Computed values

| crystal | space group | theory | remark | result |
|---|---|---|---|---|
| TiSn<sub>3</sub>S<sub>8</sub> | #156 | rev-vdW-DF2 | doubtful | electron effective mass 0.99 electron masses |
| Ba2ZnSn | Imm2 | GGA-PBEsol | doubtful | density of states within about 0.2 eV of the Fermi level 0.759 states/eV per atom |